Al3Sc (Pm-3m), free-standing 0.65 nm diameter [100] nanowire, 8 atoms per repeat, as Al6Sc2, 300 K, current along the wire; PBEsol on rescaled r2SCAN geometries (remark: not checked against measurements); ballistic conductance (Fermi level shifted by -0.2 eV) 2.69 G₀; ballistic conductance (Fermi level shifted by -0.1 eV) 3.76 G₀; ballistic conductance (Fermi level shifted by +0.1 eV) 2.32 G₀; ballistic conductance (Fermi level shifted by +0.2 eV) 2.99 G₀
NbAs (niobium arsenide) (I41md), freestanding [100]-oriented nanowire, 0.81 nm in diameter,, 10 atoms per unit cell, composition Nb5As5, T = 300 K, transport along the wire axis; PBEsol + non-self-consistent spin-orbit coupling on rescaled r2SCAN geometries (remark: not checked against measurements; very sensitive to the Fermi level); ballistic conductance (Fermi level shifted by -0.2 eV) 3.07 G₀; ballistic conductance (Fermi level shifted by -0.1 eV) 2.05 G₀; ballistic conductance (Fermi level shifted by +0.1 eV) 3.68 G₀; ballistic conductance (Fermi level shifted by +0.2 eV) 3.97 G₀
PtSi (platinum silicide) (Pnma), freestanding [001]-oriented nanowire, 0.76 nm in diameter,, 18 atoms per unit cell, composition Pt9Si9, T = 300 K, transport along the wire axis; DFT (r2SCAN) (remark: not checked against measurements; partly reconstructed from the ideal cut); ballistic conductance (Fermi level shifted by -0.2 eV) 1.90 G₀; ballistic conductance (Fermi level shifted by -0.1 eV) 1.82 G₀; ballistic conductance (Fermi level shifted by +0.1 eV) 2.64 G₀; ballistic conductance (Fermi level shifted by +0.2 eV) 2.38 G₀
TaP (tantalum phosphide) (I41md), freestanding [100]-oriented nanowire, 0.6 nm in diameter,, 6 atoms per unit cell, composition Ta3P3, T = 300 K, transport along the wire axis; DFT (r2SCAN) (remark: not checked against measurements); ballistic conductance (Fermi level shifted by -0.2 eV) 5.00 G₀; ballistic conductance (Fermi level shifted by -0.1 eV) 5.00 G₀; ballistic conductance (Fermi level shifted by +0.1 eV) 4.99 G₀; ballistic conductance (Fermi level shifted by +0.2 eV) 4.82 G₀
Au (Fm-3m), free-standing 0.56 nm diameter [111] nanowire, 10 atoms per repeat, 300 K, current along the wire; PBEsol on rescaled r2SCAN geometries (remark: not checked against measurements; partly reconstructed from the ideal cut); ballistic conductance 3.00 G₀; ballistic conductance per cross-sectional area 0.966 ×10¹⁵ S/m²; ratio to the bulk's ballistic conductance per area 1.13; ratio to the bulk's conductivity (at the same constant relaxation time) 0.989
Cu (copper) (Fm-3m), freestanding [111]-oriented nanowire, 0.85 nm in diameter,, 31 atoms/cell, 300 K, I ∥ wire axis; RPBE on rescaled r2SCAN geometries (remark: not checked against measurements); ballistic conductance (Fermi level shifted by -0.2 eV) 3.09 G₀; ballistic conductance (Fermi level shifted by -0.1 eV) 6.14 G₀; ballistic conductance (Fermi level shifted by +0.1 eV) 5.81 G₀; ballistic conductance (Fermi level shifted by +0.2 eV) 4.94 G₀
Rh (rhodium) (Fm-3m), freestanding [100]-oriented nanowire, 0.83 nm in diameter,, 15 atoms/cell, 300 K, I ∥ wire axis; PBEsol on rescaled r2SCAN geometries (remark: not checked against measurements; functionals differ widely on its moments); ballistic conductance (Fermi level shifted by -0.2 eV) 8.24 G₀; ballistic conductance (Fermi level shifted by -0.1 eV) 8.30 G₀; ballistic conductance (Fermi level shifted by +0.1 eV) 8.09 G₀; ballistic conductance (Fermi level shifted by +0.2 eV) 8.51 G₀
TiSi2 (titanium disilicide) (Cmcm), freestanding [001]-oriented nanowire, 0.55 nm in diameter,, 6 atoms per unit cell, composition Ti2Si4, T = 300 K, transport along the wire axis; DFT (r2SCAN) (remark: not checked against measurements; magnetic here, unlike the bulk, perhaps spuriously); ballistic conductance (Fermi level shifted by -0.2 eV) 2.67 G₀; ballistic conductance (Fermi level shifted by -0.1 eV) 2.50 G₀; ballistic conductance (Fermi level shifted by +0.1 eV) 1.73 G₀; ballistic conductance (Fermi level shifted by +0.2 eV) 1.50 G₀
TaAs (tantalum arsenide) (I41md), freestanding [100]-oriented nanowire, 1.64 nm in diameter,, 42 atoms per unit cell, composition Ta21As21, T = 300 K, transport along the wire axis; PBEsol + non-self-consistent spin-orbit coupling on rescaled r2SCAN geometries (remark: not checked against measurements; partly reconstructed from the ideal cut; functionals differ widely on its moments; its moments gain little, and may vanish with more k-points; the k-mesh may miscount a channel); ballistic conductance 5.12 G₀; ballistic conductance per cross-sectional area 0.189 ×10¹⁵ S/m²; ratio to the bulk's ballistic conductance per area 5.74; ratio to the bulk's conductivity (at the same constant relaxation time) 2.16
MoP (molybdenum phosphide) (P-6m2), freestanding [10-10]-oriented nanowire, 0.63 nm in diameter,, 12 atoms per unit cell, composition Mo6P6, T = 300 K, transport along the wire axis; RPBE on rescaled r2SCAN geometries (remark: not checked against measurements; partly reconstructed from the ideal cut); ballistic conductance (Fermi level shifted by -0.2 eV) 1.99 G₀; ballistic conductance (Fermi level shifted by -0.1 eV) 2.00 G₀; ballistic conductance (Fermi level shifted by +0.1 eV) 1.52 G₀; ballistic conductance (Fermi level shifted by +0.2 eV) 0.807 G₀
NiAl (nickel monoaluminide) (Pm-3m), freestanding [111]-oriented nanowire, 1.49 nm in diameter,, 74 atoms per unit cell, composition Al37Ni37, T = 300 K, transport along the wire axis; DFT (r2SCAN) (remark: not checked against measurements); ballistic conductance (Fermi level shifted by -0.2 eV) 13.6 G₀; ballistic conductance (Fermi level shifted by -0.1 eV) 17.2 G₀; ballistic conductance (Fermi level shifted by +0.1 eV) 17.7 G₀; ballistic conductance (Fermi level shifted by +0.2 eV) 15.2 G₀
CuAl2 (copper dialuminide) (I4/mcm), freestanding [110]-oriented nanowire, 0.62 nm in diameter,, 18 atoms per unit cell, composition Al12Cu6, T = 300 K, transport along the wire axis; PBEsol on rescaled r2SCAN geometries (remark: not checked against measurements; run without spin, though it may be magnetic); ballistic conductance 5.43 G₀; ballistic conductance per cross-sectional area 1.37 ×10¹⁵ S/m²; ratio to the bulk's ballistic conductance per area 1.53; ratio to the bulk's conductivity (at the same constant relaxation time) 1.22
IrAl (Pm-3m), free-standing 1.21 nm diameter [110] nanowire, 36 atoms per repeat, as Al18Ir18, 300 K, current along the wire; DFT (r2SCAN) (remark: not checked against measurements; magnetic here, unlike the bulk, perhaps spuriously; functionals differ widely on its moments); ballistic conductance 8.19 G₀; ballistic conductance per cross-sectional area 0.556 ×10¹⁵ S/m²; ratio to the bulk's ballistic conductance per area 1.82; ratio to the bulk's conductivity (at the same constant relaxation time) 1.05; share of the ballistic conductance in the majority spin channel 43 %
PtAl (P213), freestanding [100]-oriented nanowire, 0.55 nm in diameter,, 8 atoms per unit cell, composition Al4Pt4, T = 300 K, transport along the wire axis; DFT (r2SCAN) (remark: not checked against measurements; partly reconstructed from the ideal cut); ballistic conductance 4.97 G₀; ballistic conductance per cross-sectional area 1.62 ×10¹⁵ S/m²; ratio to the bulk's ballistic conductance per area 8.01; ratio to the bulk's conductivity (at the same constant relaxation time) 14.2
Mo2N (I41/amd), free-standing 0.48 nm diameter [001] nanowire, 12 atoms per repeat, as Mo8N4, 300 K, current along the wire; DFT (r2SCAN) (remark: not checked against measurements; magnetic here, unlike the bulk, perhaps spuriously); ballistic conductance (Fermi level shifted by -0.2 eV) 2.65 G₀; ballistic conductance (Fermi level shifted by -0.1 eV) 2.77 G₀; ballistic conductance (Fermi level shifted by +0.1 eV) 2.21 G₀; ballistic conductance (Fermi level shifted by +0.2 eV) 3.47 G₀
Nb (Im-3m), free-standing 1.24 nm diameter [111] nanowire, 19 atoms per repeat, 300 K, current along the wire; DFT (r2SCAN) (remark: not checked against measurements; magnetic here, unlike the bulk, perhaps spuriously; functionals differ widely on its moments); ballistic conductance 14.8 G₀; ballistic conductance per cross-sectional area 0.948 ×10¹⁵ S/m²; ratio to the bulk's ballistic conductance per area 0.513; ratio to the bulk's conductivity (at the same constant relaxation time) 0.390; share of the ballistic conductance in the majority spin channel 51 %
Ir (Fm-3m), free-standing 1 nm diameter [100] nanowire, 21 atoms per repeat, 300 K, current along the wire; RPBE on rescaled r2SCAN geometries (remark: not checked against measurements); ballistic conductance 8.52 G₀; ballistic conductance per cross-sectional area 0.832 ×10¹⁵ S/m²; ratio to the bulk's ballistic conductance per area 0.414; ratio to the bulk's conductivity (at the same constant relaxation time) 0.187
WSi2 (I4/mmm), free-standing 0.48 nm diameter [110] nanowire, 6 atoms per repeat, as W2Si4, 300 K, current along the wire; DFT (r2SCAN) (remark: not checked against measurements; partly reconstructed from the ideal cut; magnetic here, unlike the bulk, perhaps spuriously; another spin state competes); ballistic conductance 1.67 G₀; ballistic conductance per cross-sectional area 0.729 ×10¹⁵ S/m²; ratio to the bulk's ballistic conductance per area 5.56; ratio to the bulk's conductivity (at the same constant relaxation time) 5.65; share of the ballistic conductance in the better-conducting spin channel 90 %
Ag (silver) (Fm-3m), freestanding [110]-oriented nanowire, 1.32 nm in diameter,, 23 atoms/cell, 300 K, I ∥ wire axis; DFT (r2SCAN) (remark: not checked against measurements); ballistic conductance (Fermi level shifted by -0.2 eV) 16.9 G₀; ballistic conductance (Fermi level shifted by -0.1 eV) 16.2 G₀; ballistic conductance (Fermi level shifted by +0.1 eV) 16.5 G₀; ballistic conductance (Fermi level shifted by +0.2 eV) 16.2 G₀
MoSi2 (molybdenum disilicide) (I4/mmm), freestanding [001]-oriented nanowire, 1.02 nm in diameter,, 48 atoms per unit cell, composition Mo16Si32, T = 300 K, transport along the wire axis; RPBE on rescaled r2SCAN geometries (remark: not checked against measurements; the k-mesh may miscount a channel); ballistic conductance 5.10 G₀; ballistic conductance per cross-sectional area 0.473 ×10¹⁵ S/m²; ratio to the bulk's ballistic conductance per area 3.63; ratio to the bulk's conductivity (at the same constant relaxation time) 2.42
TiAl (titanium aluminide) (P4/mmm), freestanding [110]-oriented nanowire, 0.76 nm in diameter,, indices of the four-atom cell, 8 atoms per repeat, as Al4Ti4, 300 K, current along the wire; DFT (r2SCAN) (remark: not checked against measurements; magnetic here, unlike the bulk, perhaps spuriously); ballistic conductance 2.75 G₀; ballistic conductance per cross-sectional area 0.466 ×10¹⁵ S/m²; ratio to the bulk's ballistic conductance per area 0.554; ratio to the bulk's conductivity (at the same constant relaxation time) 0.634; share of the ballistic conductance in the majority spin channel 63 %
RuAl (ruthenium aluminide) (Pm-3m), freestanding [110]-oriented nanowire, 1.2 nm in diameter,, 36 atoms per unit cell, composition Al18Ru18, T = 300 K, transport along the wire axis; RPBE on rescaled r2SCAN geometries (remark: not checked against measurements; functionals differ widely on its moments); ballistic conductance 5.88 G₀; ballistic conductance per cross-sectional area 0.393 ×10¹⁵ S/m²; ratio to the bulk's ballistic conductance per area 0.296; ratio to the bulk's conductivity (at the same constant relaxation time) 0.0981; share of the ballistic conductance in the majority spin channel 51 %
Mo3Al (Pm-3n), freestanding [100]-oriented nanowire, 0.48 nm in diameter,, 6 atoms per unit cell, composition Al2Mo4, T = 300 K, transport along the wire axis; DFT (r2SCAN) (remark: not checked against measurements); ballistic conductance (Fermi level shifted by -0.2 eV) 3.99 G₀; ballistic conductance (Fermi level shifted by -0.1 eV) 4.00 G₀; ballistic conductance (Fermi level shifted by +0.1 eV) 3.56 G₀; ballistic conductance (Fermi level shifted by +0.2 eV) 3.46 G₀
CoAl (cobalt aluminide) (Pm-3m), freestanding [100]-oriented nanowire, 1.27 nm in diameter,, 32 atoms per unit cell, composition Al16Co16, T = 300 K, transport along the wire axis; r2SCAN on rescaled PBEsol geometries (remark: not checked against measurements; another spin state competes); ballistic conductance 10.2 G₀; ballistic conductance per cross-sectional area 0.619 ×10¹⁵ S/m²; ratio to the bulk's ballistic conductance per area 1.49; ratio to the bulk's conductivity (at the same constant relaxation time) 1.36; share of the ballistic conductance in the majority spin channel 62 %
TaN (tantalum nitride) (P-6m2), freestanding [0001]-oriented nanowire, 0.44 nm in diameter,, 4 atoms per unit cell, composition Ta2N2, T = 300 K, transport along the wire axis; RPBE on rescaled r2SCAN geometries (remark: not checked against measurements); ballistic conductance 1.60 G₀; ballistic conductance per cross-sectional area 0.818 ×10¹⁵ S/m²; ratio to the bulk's ballistic conductance per area 29.2; ratio to the bulk's conductivity (at the same constant relaxation time) 31.8; share of the ballistic conductance in the majority spin channel 69 %
Mo (molybdenum) (Im-3m), freestanding [100]-oriented nanowire, 0.44 nm in diameter,, 3 atoms/cell, 300 K, I ∥ wire axis; DFT (r2SCAN) (remark: not checked against measurements; partly reconstructed from the ideal cut; magnetic here, unlike the bulk, perhaps spuriously; very sensitive to the Fermi level); ballistic conductance (Fermi level shifted by -0.2 eV) 1.65 G₀; ballistic conductance (Fermi level shifted by -0.1 eV) 1.18 G₀; ballistic conductance (Fermi level shifted by +0.1 eV) 1.75 G₀; ballistic conductance (Fermi level shifted by +0.2 eV) 2.24 G₀
TiN (titanium nitride) (Fm-3m), freestanding [110]-oriented nanowire, 0.98 nm in diameter,, 24 atoms per unit cell, composition Ti12N12, T = 300 K, transport along the wire axis; PBEsol on rescaled r2SCAN geometries (remark: not checked against measurements; a lower magnetic state may have been missed; very sensitive to the Fermi level); ballistic conductance 3.73 G₀; ballistic conductance per cross-sectional area 0.385 ×10¹⁵ S/m²; ratio to the bulk's ballistic conductance per area 0.304; ratio to the bulk's conductivity (at the same constant relaxation time) 0.118; share of the ballistic conductance in the better-conducting spin channel 50 %
Ru (ruthenium) (P63/mmc), freestanding [10-10]-oriented nanowire, 0.61 nm in diameter,, 10 atoms/cell, 300 K, I ∥ wire axis; RPBE on rescaled r2SCAN geometries (remark: not checked against measurements; functionals differ widely on its moments); ballistic conductance (Fermi level shifted by -0.2 eV) 3.19 G₀; ballistic conductance (Fermi level shifted by -0.1 eV) 3.19 G₀; ballistic conductance (Fermi level shifted by +0.1 eV) 4.28 G₀; ballistic conductance (Fermi level shifted by +0.2 eV) 3.92 G₀
ZrN (zirconium nitride) (Fm-3m), freestanding [111]-oriented nanowire, 0.44 nm in diameter,, 10 atoms per unit cell, composition Zr5N5, T = 300 K, transport along the wire axis; PBEsol on rescaled r2SCAN geometries (remark: not checked against measurements; gapped, so only thermal carriers conduct and the value is very unsure); ballistic conductance 0.0080 G₀; ballistic conductance per cross-sectional area 0.0041 ×10¹⁵ S/m²; ratio to the bulk's ballistic conductance per area 0.0035; ratio to the bulk's conductivity (at the same constant relaxation time) 0.0002
Os (osmium) (P63/mmc), freestanding [10-10]-oriented nanowire, 1.16 nm in diameter,, 36 atoms/cell, 300 K, I ∥ wire axis; RPBE on rescaled r2SCAN geometries (remark: not checked against measurements; functionals differ widely on its moments); ballistic conductance 8.77 G₀; ballistic conductance per cross-sectional area 0.627 ×10¹⁵ S/m²; ratio to the bulk's ballistic conductance per area 0.561; ratio to the bulk's conductivity (at the same constant relaxation time) 0.156; share of the ballistic conductance in the majority spin channel 53 %
NiSi2 (nickel disilicide) (Fm-3m), freestanding [110]-oriented nanowire, 0.81 nm in diameter,, 15 atoms per unit cell, composition Ni5Si10, T = 300 K, transport along the wire axis; PBEsol on rescaled r2SCAN geometries (remark: not checked against measurements; run without spin, though it may be magnetic); ballistic conductance (Fermi level shifted by -0.2 eV) 3.00 G₀; ballistic conductance (Fermi level shifted by -0.1 eV) 3.02 G₀; ballistic conductance (Fermi level shifted by +0.1 eV) 5.45 G₀; ballistic conductance (Fermi level shifted by +0.2 eV) 4.97 G₀
IrSi (Pnma), free-standing 0.42 nm diameter [001] nanowire, 6 atoms per repeat, as Ir3Si3, 300 K, current along the wire; PBEsol on rescaled r2SCAN geometries (remark: not checked against measurements; partly reconstructed from the ideal cut; gapped, so only thermal carriers conduct and the value is very unsure); ballistic conductance 0.0540 G₀; ballistic conductance per cross-sectional area 0.0311 ×10¹⁵ S/m²; ratio to the bulk's ballistic conductance per area 0.0943; ratio to the bulk's conductivity (at the same constant relaxation time) 0.0312